Relaxed structures from a DFT study of Al(CH3)2Cl adsorbed on Al-terminated Al3Ta(110) precovered with 5.7 I per nm²

They can include metastable forms and reference structures, such as a clean host or a free molecule. Learned potentials proposed many of the starting structures, and made any amorphous part.

A slab (Al66I8Ta18), relaxed in rev-vdW-DF2 with the first 48 atoms held:
92
Lattice="10.8783 0 0 -2.7196 12.8247 0 0 0 25" pbc="T T F"
Al 1.36 2.138 6
Al 4.079 2.138 6
Al 6.799 2.138 6
Al 9.518 2.138 6
Al -1.36 6.412 6
Al 1.36 6.412 6
Al 4.079 6.412 6
Al 6.799 6.412 6
Al -1.36 10.687 6
Al 1.36 10.687 6
Al 4.079 10.687 6
Al 6.799 10.687 6
Al 0 0 7.36
Ta 2.72 0 7.36
Al 5.439 0 7.36
Ta 8.159 0 7.36
Ta 0 4.275 7.36
Al 2.72 4.275 7.36
Ta 5.439 4.275 7.36
Al 8.159 4.275 7.36
Al 0 8.55 7.36
Ta 2.72 8.55 7.36
Al 5.439 8.55 7.36
Ta 8.159 8.55 7.36
Al 1.36 2.138 8.72
Al 4.079 2.138 8.72
Al 6.799 2.138 8.72
Al 9.518 2.138 8.72
Al -1.36 6.412 8.72
Al 1.36 6.412 8.72
Al 4.079 6.412 8.72
Al 6.799 6.412 8.72
Al -1.36 10.687 8.72
Al 1.36 10.687 8.72
Al 4.079 10.687 8.72
Al 6.799 10.687 8.72
Ta 0 0 10.079
Al 2.72 0 10.079
Ta 5.439 0 10.079
Al 8.159 0 10.079
Al 0 4.275 10.079
Ta 2.72 4.275 10.079
Al 5.439 4.275 10.079
Ta 8.159 4.275 10.079
Ta 0 8.55 10.079
Al 2.72 8.55 10.079
Ta 5.439 8.55 10.079
Al 8.159 8.55 10.079
Al 1.366 2.139 11.419
Al 4.084 2.126 11.414
Al 6.801 2.129 11.42
Al 9.518 2.141 11.425
Al 1.35 6.417 11.428
Al 6.804 6.404 11.416
Al 9.51 6.408 11.446
Al -1.355 10.684 11.373
Al 1.365 10.694 11.396
Al 6.793 10.674 11.407
Al 4.078 6.415 11.457
Al 4.08 10.69 11.472
Ta 8.166 0.031 12.739
Ta 0.005 4.29 12.723
Ta 5.442 4.263 12.693
Ta 2.705 8.544 12.707
Ta 2.727 0.031 12.866
Al 8.162 4.256 12.941
Al -0.007 8.498 12.949
Ta 8.142 8.496 12.876
Al 5.465 0.014 12.987
Al -0.003 0.066 12.972
Al 2.731 4.334 13.044
Al 5.401 8.527 13.033
Al 1.475 10.566 13.998
Al -1.408 10.677 13.973
Al 6.692 10.802 14.019
Al 1.345 2.228 14.136
Al 4.095 2.23 14.126
Al 6.82 2.161 14.139
Al 9.509 2.171 14.142
Al 6.747 6.296 14.126
Al 1.393 6.43 14.142
Al 4.075 6.409 14.25
Al -1.326 6.301 14.264
Al 4.083 10.691 14.277
I 0.11 11.881 15.93
I 7.885 9.352 15.956
I 7.93 5.449 16.425
I 5.378 1.986 16.532
I 0.409 7.265 16.481
I 0.035 1.903 16.558
I 4.171 6.349 16.837
I 4.051 10.758 16.87

A slab (Al66I8Ta18), relaxed in rev-vdW-DF2 with the first 48 atoms held:
92
Lattice="10.8783 0 0 -2.7196 12.8247 0 0 0 25" pbc="T T F"
Al 1.36 2.138 6
Al 4.079 2.138 6
Al 6.799 2.138 6
Al 9.518 2.138 6
Al -1.36 6.412 6
Al 1.36 6.412 6
Al 4.079 6.412 6
Al 6.799 6.412 6
Al -1.36 10.687 6
Al 1.36 10.687 6
Al 4.079 10.687 6
Al 6.799 10.687 6
Al 0 0 7.36
Ta 2.72 0 7.36
Al 5.439 0 7.36
Ta 8.159 0 7.36
Ta 0 4.275 7.36
Al 2.72 4.275 7.36
Ta 5.439 4.275 7.36
Al 8.159 4.275 7.36
Al 0 8.55 7.36
Ta 2.72 8.55 7.36
Al 5.439 8.55 7.36
Ta 8.159 8.55 7.36
Al 1.36 2.138 8.72
Al 4.079 2.138 8.72
Al 6.799 2.138 8.72
Al 9.518 2.138 8.72
Al -1.36 6.412 8.72
Al 1.36 6.412 8.72
Al 4.079 6.412 8.72
Al 6.799 6.412 8.72
Al -1.36 10.687 8.72
Al 1.36 10.687 8.72
Al 4.079 10.687 8.72
Al 6.799 10.687 8.72
Ta 0 0 10.079
Al 2.72 0 10.079
Ta 5.439 0 10.079
Al 8.159 0 10.079
Al 0 4.275 10.079
Ta 2.72 4.275 10.079
Al 5.439 4.275 10.079
Ta 8.159 4.275 10.079
Ta 0 8.55 10.079
Al 2.72 8.55 10.079
Ta 5.439 8.55 10.079
Al 8.159 8.55 10.079
Al 4.069 2.149 11.425
Al 9.527 2.132 11.418
Al 1.36 6.4 11.41
Al 4.077 6.41 11.408
Al 9.513 6.394 11.41
Al -1.36 10.692 11.42
Al 1.365 10.692 11.42
Al 4.089 10.677 11.419
Al 6.803 10.68 11.419
Al 1.355 2.143 11.453
Al 6.797 2.143 11.462
Al 6.803 6.414 11.464
Ta 2.724 0.015 12.726
Ta 5.424 4.292 12.713
Ta 2.724 8.571 12.72
Ta 8.169 8.581 12.733
Ta 5.443 12.81 12.701
Ta -0.009 4.243 12.889
Al -2.715 12.797 12.946
Al 2.72 4.272 12.971
Al 8.122 4.266 13.016
Al 0.013 8.599 12.967
Al 5.447 8.551 12.993
Al 5.451 0.039 13.071
Al 9.428 6.538 14.026
Al 9.462 2.035 14.118
Al 4.126 2.166 14.117
Al 4.152 6.383 14.085
Al 1.409 6.499 14.097
Al -1.361 10.701 14.138
Al 1.375 10.713 14.133
Al 4.063 10.711 14.131
Al 6.811 10.693 14.138
Al 6.792 2.155 14.247
Al 1.388 2.033 14.27
Al 6.794 6.412 14.265
I -0.354 4.987 15.912
I 10.573 1.126 16.409
I 2.955 6.85 16.442
I 3.088 2.755 16.486
I 0.018 10.401 16.535
I 5.384 10.49 16.517
I 6.884 2.167 16.834
I 6.941 6.551 16.851

A slab (Al66I8Ta18), relaxed in rev-vdW-DF2 with the first 48 atoms held:
92
Lattice="10.8783 0 0 -2.7196 12.8247 0 0 0 25" pbc="T T F"
Al 1.36 2.138 6
Al 4.079 2.138 6
Al 6.799 2.138 6
Al 9.518 2.138 6
Al -1.36 6.412 6
Al 1.36 6.412 6
Al 4.079 6.412 6
Al 6.799 6.412 6
Al -1.36 10.687 6
Al 1.36 10.687 6
Al 4.079 10.687 6
Al 6.799 10.687 6
Al 0 0 7.36
Ta 2.72 0 7.36
Al 5.439 0 7.36
Ta 8.159 0 7.36
Ta 0 4.275 7.36
Al 2.72 4.275 7.36
Ta 5.439 4.275 7.36
Al 8.159 4.275 7.36
Al 0 8.55 7.36
Ta 2.72 8.55 7.36
Al 5.439 8.55 7.36
Ta 8.159 8.55 7.36
Al 1.36 2.138 8.72
Al 4.079 2.138 8.72
Al 6.799 2.138 8.72
Al 9.518 2.138 8.72
Al -1.36 6.412 8.72
Al 1.36 6.412 8.72
Al 4.079 6.412 8.72
Al 6.799 6.412 8.72
Al -1.36 10.687 8.72
Al 1.36 10.687 8.72
Al 4.079 10.687 8.72
Al 6.799 10.687 8.72
Ta 0 0 10.079
Al 2.72 0 10.079
Ta 5.439 0 10.079
Al 8.159 0 10.079
Al 0 4.275 10.079
Ta 2.72 4.275 10.079
Al 5.439 4.275 10.079
Ta 8.159 4.275 10.079
Ta 0 8.55 10.079
Al 2.72 8.55 10.079
Ta 5.439 8.55 10.079
Al 8.159 8.55 10.079
Al 1.368 2.146 11.42
Al 6.791 2.136 11.42
Al 1.365 6.411 11.412
Al 4.082 6.401 11.412
Al 6.804 6.393 11.407
Al -1.371 10.691 11.424
Al 1.353 10.683 11.415
Al 4.08 10.681 11.414
Al 6.796 10.689 11.424
Al 4.084 2.143 11.453
Al 9.521 2.141 11.459
Al 9.516 6.412 11.464
Ta 2.714 0.015 12.726
Ta 0.014 4.283 12.713
Ta 2.715 8.58 12.727
Ta 8.147 8.572 12.727
Ta 5.435 12.814 12.706
Ta 5.448 4.247 12.887
Al 2.711 12.808 12.948
Al 2.718 4.277 12.972
Al 8.195 4.262 13.013
Al -0.011 8.552 13.001
Al 5.427 8.594 12.96
Al 10.869 0.026 13.063
Al 6.894 6.537 14.02
Al 6.852 2.037 14.121
Al 1.318 2.166 14.115
Al 1.284 6.38 14.091
Al 4.011 6.504 14.104
Al -1.387 10.677 14.136
Al 1.36 10.707 14.129
Al 4.07 10.724 14.136
Al 6.807 10.699 14.142
Al 9.526 2.149 14.244
Al 4.058 2.04 14.267
Al -1.35 6.413 14.264
I 5.752 5.026 15.907
I 5.777 1.135 16.42
I 2.377 2.759 16.479
I 2.439 6.879 16.459
I 5.447 10.306 16.521
I 0.001 10.627 16.526
I 9.471 2.126 16.832
I 9.342 6.564 16.848

A slab (Al67C2ClH6I8Ta18), relaxed in rev-vdW-DF2 with the first 48 atoms held:
102
Lattice="10.8783 0 0 -2.7196 12.8247 0 0 0 27.5" pbc="T T F"
Al 1.36 2.138 6
Al 4.079 2.138 6
Al 6.799 2.138 6
Al 9.518 2.138 6
Al -1.36 6.412 6
Al 1.36 6.412 6
Al 4.079 6.412 6
Al 6.799 6.412 6
Al -1.36 10.687 6
Al 1.36 10.687 6
Al 4.079 10.687 6
Al 6.799 10.687 6
Al 0 0 7.36
Ta 2.72 0 7.36
Al 5.439 0 7.36
Ta 8.159 0 7.36
Ta 0 4.275 7.36
Al 2.72 4.275 7.36
Ta 5.439 4.275 7.36
Al 8.159 4.275 7.36
Al 0 8.55 7.36
Ta 2.72 8.55 7.36
Al 5.439 8.55 7.36
Ta 8.159 8.55 7.36
Al 1.36 2.138 8.72
Al 4.079 2.138 8.72
Al 6.799 2.138 8.72
Al 9.518 2.138 8.72
Al -1.36 6.412 8.72
Al 1.36 6.412 8.72
Al 4.079 6.412 8.72
Al 6.799 6.412 8.72
Al -1.36 10.687 8.72
Al 1.36 10.687 8.72
Al 4.079 10.687 8.72
Al 6.799 10.687 8.72
Ta 0 0 10.079
Al 2.72 0 10.079
Ta 5.439 0 10.079
Al 8.159 0 10.079
Al 0 4.275 10.079
Ta 2.72 4.275 10.079
Al 5.439 4.275 10.079
Ta 8.159 4.275 10.079
Ta 0 8.55 10.079
Al 2.72 8.55 10.079
Ta 5.439 8.55 10.079
Al 8.159 8.55 10.079
Al 1.351 2.126 11.434
Al 4.073 2.13 11.442
Al 6.798 2.148 11.407
Al 9.513 2.147 11.4
Al 1.358 6.41 11.375
Al 4.085 6.424 11.407
Al 9.514 6.406 11.396
Al -1.343 10.681 11.432
Al 4.072 10.697 11.415
Al 6.797 6.416 11.47
Al 1.367 10.692 11.45
Al 6.804 10.685 11.454
Ta 8.154 0.016 12.69
Ta 5.433 4.252 12.718
Ta 8.178 8.558 12.709
Ta 0 12.808 12.739
Ta -0.009 4.222 12.881
Ta 2.738 8.601 12.874
Al 5.437 0.037 12.953
Al 2.725 4.194 13.015
Al 8.129 4.278 12.973
Al 0.01 8.597 12.955
Al 5.479 8.576 13.034
Al 8.146 12.774 13
Al 4.186 6.294 14.012
Al 1.405 6.414 13.978
Al 9.416 6.531 14.003
Al 6.755 2.134 14.107
Al 9.472 2.054 14.097
Al 4.133 10.801 14.119
Al 1.382 2.003 14.18
Al 4.068 2.127 14.188
Al -1.389 10.678 14.154
Al 6.798 6.411 14.274
Al 6.803 10.694 14.252
Al 1.327 10.791 14.264
I -0.108 5.176 15.935
I 2.989 7.737 15.956
Cl 0.821 1.352 16.416
I 2.941 11.624 16.421
I 8.105 2.34 16.48
I -0.428 9.774 16.479
I 6.7 10.783 16.84
I 4.104 3.059 16.851
I 6.883 6.427 16.867
Al 2.119 1.906 18.269
H 0.452 12.377 18.286
H 1.185 4.293 18.691
C 2.728 0.221 19.038
C 1.205 3.34 19.24
H 0.163 3.059 19.464
H -0.833 12.505 19.503
H 3.483 0.398 19.821
H 1.706 3.528 20.203

A slab (Al67C2ClH6I8Ta18), relaxed in rev-vdW-DF2 with the first 48 atoms held:
102
Lattice="10.8783 0 0 -2.7196 12.8247 0 0 0 27.5" pbc="T T F"
Al 1.36 2.138 6
Al 4.079 2.138 6
Al 6.799 2.138 6
Al 9.518 2.138 6
Al -1.36 6.412 6
Al 1.36 6.412 6
Al 4.079 6.412 6
Al 6.799 6.412 6
Al -1.36 10.687 6
Al 1.36 10.687 6
Al 4.079 10.687 6
Al 6.799 10.687 6
Al 0 0 7.36
Ta 2.72 0 7.36
Al 5.439 0 7.36
Ta 8.159 0 7.36
Ta 0 4.275 7.36
Al 2.72 4.275 7.36
Ta 5.439 4.275 7.36
Al 8.159 4.275 7.36
Al 0 8.55 7.36
Ta 2.72 8.55 7.36
Al 5.439 8.55 7.36
Ta 8.159 8.55 7.36
Al 1.36 2.138 8.72
Al 4.079 2.138 8.72
Al 6.799 2.138 8.72
Al 9.518 2.138 8.72
Al -1.36 6.412 8.72
Al 1.36 6.412 8.72
Al 4.079 6.412 8.72
Al 6.799 6.412 8.72
Al -1.36 10.687 8.72
Al 1.36 10.687 8.72
Al 4.079 10.687 8.72
Al 6.799 10.687 8.72
Ta 0 0 10.079
Al 2.72 0 10.079
Ta 5.439 0 10.079
Al 8.159 0 10.079
Al 0 4.275 10.079
Ta 2.72 4.275 10.079
Al 5.439 4.275 10.079
Ta 8.159 4.275 10.079
Ta 0 8.55 10.079
Al 2.72 8.55 10.079
Ta 5.439 8.55 10.079
Al 8.159 8.55 10.079
Al 1.363 2.148 11.406
Al 6.795 2.132 11.398
Al 9.515 2.137 11.376
Al -1.352 6.418 11.448
Al 1.353 6.422 11.416
Al 6.815 6.406 11.434
Al -1.366 10.678 11.437
Al 1.36 10.696 11.399
Al 4.075 10.697 11.403
Al 6.79 10.676 11.437
Al 4.077 2.14 11.47
Al 4.083 6.409 11.453
Ta 5.456 4.281 12.708
Ta 8.161 8.533 12.735
Ta 2.718 8.563 12.692
Ta -0.008 12.797 12.715
Ta 0.018 4.328 12.876
Al -0.002 8.589 12.95
Ta 5.428 12.78 12.879
Al 5.411 0.005 12.968
Al 2.758 4.294 13.03
Al 8.166 4.324 12.955
Al 5.43 8.493 13.017
Al 8.162 12.743 13.024
Al 1.465 2.02 14.012
Al 9.561 2.14 13.979
Al 6.69 2.261 14.004
Al 1.415 6.526 14.127
Al 4.05 10.601 14.103
Al 1.328 10.688 14.087
Al 4.088 6.405 14.242
Al 6.772 6.398 14.161
Al 6.817 10.558 14.179
Al -1.371 10.673 14.182
Al 4.075 2.128 14.278
Al 9.48 6.518 14.255
I 8.022 0.905 15.935
I 0.246 3.46 15.956
I 0.173 7.352 16.412
I 7.681 5.527 16.511
I 2.647 10.867 16.465
Cl -1.068 11.3 16.481
I 3.873 6.351 16.825
I 4.096 2.054 16.872
I 6.38 9.85 16.852
H 10.44 0.596 18.022
Al 8.406 10.947 18.271
H -1.693 8.55 18.821
C 7.902 12.741 18.869
C -1.77 9.497 19.376
H 0.555 0.357 19.472
H 6.995 12.729 19.494
H -0.766 9.748 19.756
H 8.461 9.32 20.249

A slab (Al67C2ClH6I8Ta18), relaxed in rev-vdW-DF2 with the first 48 atoms held:
102
Lattice="10.8783 0 0 -2.7196 12.8247 0 0 0 27.5" pbc="T T F"
Al 1.36 2.138 6
Al 4.079 2.138 6
Al 6.799 2.138 6
Al 9.518 2.138 6
Al -1.36 6.412 6
Al 1.36 6.412 6
Al 4.079 6.412 6
Al 6.799 6.412 6
Al -1.36 10.687 6
Al 1.36 10.687 6
Al 4.079 10.687 6
Al 6.799 10.687 6
Al 0 0 7.36
Ta 2.72 0 7.36
Al 5.439 0 7.36
Ta 8.159 0 7.36
Ta 0 4.275 7.36
Al 2.72 4.275 7.36
Ta 5.439 4.275 7.36
Al 8.159 4.275 7.36
Al 0 8.55 7.36
Ta 2.72 8.55 7.36
Al 5.439 8.55 7.36
Ta 8.159 8.55 7.36
Al 1.36 2.138 8.72
Al 4.079 2.138 8.72
Al 6.799 2.138 8.72
Al 9.518 2.138 8.72
Al -1.36 6.412 8.72
Al 1.36 6.412 8.72
Al 4.079 6.412 8.72
Al 6.799 6.412 8.72
Al -1.36 10.687 8.72
Al 1.36 10.687 8.72
Al 4.079 10.687 8.72
Al 6.799 10.687 8.72
Ta 0 0 10.079
Al 2.72 0 10.079
Ta 5.439 0 10.079
Al 8.159 0 10.079
Al 0 4.275 10.079
Ta 2.72 4.275 10.079
Al 5.439 4.275 10.079
Ta 8.159 4.275 10.079
Ta 0 8.55 10.079
Al 2.72 8.55 10.079
Ta 5.439 8.55 10.079
Al 8.159 8.55 10.079
Al 1.363 2.148 11.406
Al 6.795 2.132 11.398
Al 9.515 2.137 11.376
Al -1.352 6.418 11.448
Al 1.353 6.422 11.416
Al 6.815 6.406 11.434
Al -1.366 10.678 11.437
Al 1.36 10.696 11.399
Al 4.075 10.697 11.403
Al 6.79 10.676 11.437
Al 4.077 2.14 11.47
Al 4.083 6.409 11.453
Ta 5.456 4.281 12.708
Ta 8.161 8.533 12.734
Ta 2.718 8.562 12.693
Ta -0.008 12.796 12.715
Ta 0.018 4.327 12.876
Al -0.002 8.588 12.95
Ta 5.428 12.779 12.88
Al 5.411 0.005 12.968
Al 2.758 4.294 13.03
Al 8.166 4.324 12.955
Al 5.43 8.493 13.016
Al 8.162 12.743 13.024
Al 1.465 2.02 14.012
Al 9.56 2.14 13.98
Al 6.691 2.261 14.005
Al 1.416 6.526 14.126
Al 4.049 10.601 14.103
Al 1.327 10.688 14.087
Al 4.088 6.404 14.242
Al 6.772 6.398 14.161
Al 6.817 10.557 14.178
Al -1.372 10.672 14.182
Al 4.075 2.128 14.279
Al 9.48 6.518 14.255
I 8.023 0.903 15.936
I 0.246 3.459 15.957
I 0.174 7.35 16.412
I 7.681 5.528 16.511
I 2.645 10.867 16.465
Cl -1.073 11.292 16.485
I 3.871 6.346 16.824
I 6.373 9.842 16.848
I 4.096 2.052 16.872
H 10.437 0.569 18.053
Al 8.405 10.918 18.274
H -1.715 8.508 18.801
C 7.902 12.705 18.892
C -1.779 9.452 19.363
H 0.556 0.315 19.497
H 6.997 12.686 19.519
H -0.771 9.688 19.741
H 8.453 9.274 20.238

A slab (Al67C2ClH6I8Ta18), relaxed in rev-vdW-DF2 with the first 48 atoms held:
102
Lattice="10.8783 0 0 -2.7196 12.8247 0 0 0 27.5" pbc="T T F"
Al 1.36 2.138 6
Al 4.079 2.138 6
Al 6.799 2.138 6
Al 9.518 2.138 6
Al -1.36 6.412 6
Al 1.36 6.412 6
Al 4.079 6.412 6
Al 6.799 6.412 6
Al -1.36 10.687 6
Al 1.36 10.687 6
Al 4.079 10.687 6
Al 6.799 10.687 6
Al 0 0 7.36
Ta 2.72 0 7.36
Al 5.439 0 7.36
Ta 8.159 0 7.36
Ta 0 4.275 7.36
Al 2.72 4.275 7.36
Ta 5.439 4.275 7.36
Al 8.159 4.275 7.36
Al 0 8.55 7.36
Ta 2.72 8.55 7.36
Al 5.439 8.55 7.36
Ta 8.159 8.55 7.36
Al 1.36 2.138 8.72
Al 4.079 2.138 8.72
Al 6.799 2.138 8.72
Al 9.518 2.138 8.72
Al -1.36 6.412 8.72
Al 1.36 6.412 8.72
Al 4.079 6.412 8.72
Al 6.799 6.412 8.72
Al -1.36 10.687 8.72
Al 1.36 10.687 8.72
Al 4.079 10.687 8.72
Al 6.799 10.687 8.72
Ta 0 0 10.079
Al 2.72 0 10.079
Ta 5.439 0 10.079
Al 8.159 0 10.079
Al 0 4.275 10.079
Ta 2.72 4.275 10.079
Al 5.439 4.275 10.079
Ta 8.159 4.275 10.079
Ta 0 8.55 10.079
Al 2.72 8.55 10.079
Ta 5.439 8.55 10.079
Al 8.159 8.55 10.079
Al 1.358 2.13 11.397
Al 4.084 2.135 11.432
Al 6.801 2.142 11.446
Al 9.517 2.135 11.404
Al -1.359 6.419 11.442
Al 1.365 6.42 11.403
Al 4.079 6.424 11.412
Al 6.793 6.426 11.44
Al -1.359 10.674 11.409
Al 1.359 10.682 11.437
Al 4.082 10.683 11.446
Al 6.799 10.676 11.402
Ta 2.723 0.028 12.715
Ta 8.162 0.025 12.715
Ta 0 4.242 12.709
Ta 5.437 4.268 12.716
Al 0.001 0.031 12.9
Ta 8.16 8.549 12.856
Ta 2.721 8.561 12.858
Al 2.72 4.222 12.969
Al 8.157 4.263 13.035
Al 0.001 8.552 12.998
Al 5.438 8.557 12.995
Al 5.444 0.05 13.069
Al 1.248 6.275 14.016
Al 4.182 6.282 14.042
Al -1.239 10.836 14.038
Al 6.689 10.835 14.023
Al 1.367 2.102 14.101
Al 9.51 2.121 14.108
Al 4.087 2.169 14.184
Al 6.794 2.166 14.209
Al 6.812 6.359 14.191
Al 9.51 6.351 14.206
Al 1.382 10.757 14.179
Al 4.07 10.765 14.212
I 2.672 7.626 15.834
I 8.15 9.507 15.825
I 0.044 1.554 16.437
Cl 3.547 2.729 16.458
I 6.195 6.468 16.727
I 0.742 10.839 16.717
I -0.839 6.195 16.764
I 4.615 10.825 16.772
I 7.212 2.417 16.951
Al 4.886 2.508 18.345
H 2.37 12.758 18.543
H 4.245 4.989 18.732
C 4.699 0.748 19.167
C 4.668 4.177 19.342
H 3.644 0.526 19.395
H 5.621 4.537 19.759
H 5.252 0.736 20.121
H 3.985 3.999 20.189

A slab (Al67C2ClH6I8Ta18), relaxed in rev-vdW-DF2 with the first 48 atoms held:
102
Lattice="10.8783 0 0 -2.7196 12.8247 0 0 0 27.5" pbc="T T F"
Al 1.36 2.138 6
Al 4.079 2.138 6
Al 6.799 2.138 6
Al 9.518 2.138 6
Al -1.36 6.412 6
Al 1.36 6.412 6
Al 4.079 6.412 6
Al 6.799 6.412 6
Al -1.36 10.687 6
Al 1.36 10.687 6
Al 4.079 10.687 6
Al 6.799 10.687 6
Al 0 0 7.36
Ta 2.72 0 7.36
Al 5.439 0 7.36
Ta 8.159 0 7.36
Ta 0 4.275 7.36
Al 2.72 4.275 7.36
Ta 5.439 4.275 7.36
Al 8.159 4.275 7.36
Al 0 8.55 7.36
Ta 2.72 8.55 7.36
Al 5.439 8.55 7.36
Ta 8.159 8.55 7.36
Al 1.36 2.138 8.72
Al 4.079 2.138 8.72
Al 6.799 2.138 8.72
Al 9.518 2.138 8.72
Al -1.36 6.412 8.72
Al 1.36 6.412 8.72
Al 4.079 6.412 8.72
Al 6.799 6.412 8.72
Al -1.36 10.687 8.72
Al 1.36 10.687 8.72
Al 4.079 10.687 8.72
Al 6.799 10.687 8.72
Ta 0 0 10.079
Al 2.72 0 10.079
Ta 5.439 0 10.079
Al 8.159 0 10.079
Al 0 4.275 10.079
Ta 2.72 4.275 10.079
Al 5.439 4.275 10.079
Ta 8.159 4.275 10.079
Ta 0 8.55 10.079
Al 2.72 8.55 10.079
Ta 5.439 8.55 10.079
Al 8.159 8.55 10.079
Al 1.363 2.148 11.406
Al 6.795 2.132 11.398
Al 9.515 2.137 11.376
Al -1.352 6.418 11.448
Al 1.353 6.422 11.416
Al 6.815 6.406 11.434
Al -1.366 10.678 11.437
Al 1.36 10.697 11.399
Al 4.075 10.697 11.404
Al 6.79 10.676 11.437
Al 4.077 2.14 11.47
Al 4.083 6.409 11.453
Ta 5.456 4.281 12.708
Ta 8.161 8.533 12.735
Ta 2.718 8.563 12.692
Ta -0.008 12.797 12.715
Ta 0.018 4.328 12.876
Al -0.002 8.589 12.95
Ta 5.428 12.78 12.879
Al 5.411 0.006 12.968
Al 2.758 4.295 13.03
Al 8.166 4.324 12.955
Al 5.43 8.493 13.017
Al 8.162 12.743 13.024
Al 1.465 2.02 14.012
Al 9.561 2.14 13.979
Al 6.69 2.262 14.004
Al 1.415 6.526 14.126
Al 4.05 10.601 14.103
Al 1.327 10.688 14.087
Al 4.088 6.405 14.242
Al 6.772 6.398 14.161
Al 6.817 10.558 14.179
Al -1.372 10.673 14.182
Al 4.075 2.129 14.278
Al 9.48 6.518 14.255
I 8.022 0.905 15.935
I 0.246 3.46 15.956
I 0.174 7.352 16.412
I 7.681 5.527 16.511
I 2.647 10.868 16.465
Cl -1.068 11.3 16.481
I 3.873 6.352 16.825
I 4.096 2.054 16.872
I 6.38 9.852 16.852
H 10.445 0.603 18.016
Al 8.404 10.953 18.27
H -1.688 8.559 18.825
C 7.903 12.749 18.864
C -1.776 9.504 19.38
H 0.556 0.363 19.468
H 6.995 12.741 19.487
H -0.777 9.759 19.771
H 8.447 9.322 20.246

A slab (Al67C2ClH6I8Ta18), relaxed in rev-vdW-DF2 with the first 48 atoms held:
102
Lattice="10.8783 0 0 -2.7196 12.8247 0 0 0 27.5" pbc="T T F"
Al 1.36 2.138 6
Al 4.079 2.138 6
Al 6.799 2.138 6
Al 9.518 2.138 6
Al -1.36 6.412 6
Al 1.36 6.412 6
Al 4.079 6.412 6
Al 6.799 6.412 6
Al -1.36 10.687 6
Al 1.36 10.687 6
Al 4.079 10.687 6
Al 6.799 10.687 6
Al 0 0 7.36
Ta 2.72 0 7.36
Al 5.439 0 7.36
Ta 8.159 0 7.36
Ta 0 4.275 7.36
Al 2.72 4.275 7.36
Ta 5.439 4.275 7.36
Al 8.159 4.275 7.36
Al 0 8.55 7.36
Ta 2.72 8.55 7.36
Al 5.439 8.55 7.36
Ta 8.159 8.55 7.36
Al 1.36 2.138 8.72
Al 4.079 2.138 8.72
Al 6.799 2.138 8.72
Al 9.518 2.138 8.72
Al -1.36 6.412 8.72
Al 1.36 6.412 8.72
Al 4.079 6.412 8.72
Al 6.799 6.412 8.72
Al -1.36 10.687 8.72
Al 1.36 10.687 8.72
Al 4.079 10.687 8.72
Al 6.799 10.687 8.72
Ta 0 0 10.079
Al 2.72 0 10.079
Ta 5.439 0 10.079
Al 8.159 0 10.079
Al 0 4.275 10.079
Ta 2.72 4.275 10.079
Al 5.439 4.275 10.079
Ta 8.159 4.275 10.079
Ta 0 8.55 10.079
Al 2.72 8.55 10.079
Ta 5.439 8.55 10.079
Al 8.159 8.55 10.079
Al 1.359 2.14 11.43
Al 4.069 2.141 11.428
Al 6.791 2.131 11.41
Al 9.522 2.132 11.413
Al 4.087 6.421 11.425
Al 9.511 6.413 11.424
Al -1.359 10.668 11.403
Al 4.083 10.685 11.413
Al 6.8 10.672 11.419
Al 1.358 6.421 11.452
Al 6.805 6.417 11.454
Al 1.357 10.691 11.458
Ta 2.706 0.022 12.721
Ta 8.157 0.025 12.717
Ta 0.002 4.271 12.718
Ta 5.435 4.285 12.724
Ta 2.728 8.566 12.711
Al 8.152 4.259 12.95
Ta 8.163 8.517 12.89
Al 5.429 0.003 12.985
Al 10.868 0.039 12.955
Al 0.031 8.546 13.002
Al 5.431 8.551 12.977
Al 2.717 4.295 13.094
Al -1.268 10.809 14.019
Al 4.062 2.128 14.148
Al 6.822 2.144 14.112
Al 9.516 2.168 14.13
Al -1.31 6.312 14.136
Al 4.03 6.437 14.119
Al 4.002 10.659 14.099
Al 6.714 10.786 14.116
Al 1.373 2.135 14.153
Al 1.366 6.431 14.206
Al 6.761 6.311 14.274
Al 1.367 10.705 14.252
I 8.421 9.325 15.903
I 8.452 5.415 16.426
I -0.078 1.658 16.502
I 5.582 2.023 16.488
I 5.016 6.99 16.506
I 5.081 11.102 16.491
H 2.391 3.85 16.792
I 1.071 7.137 16.758
I 1.058 11.152 16.796
C 2.737 3.919 17.838
H 3.79 4.235 17.823
H 2.693 2.902 18.264
H -0.71 4.165 18.897
Al 1.658 5.191 18.877
C -0.13 4.809 19.576
H -0.714 5.723 19.764
Cl 2.825 6.603 20.014
H -0.044 4.279 20.539
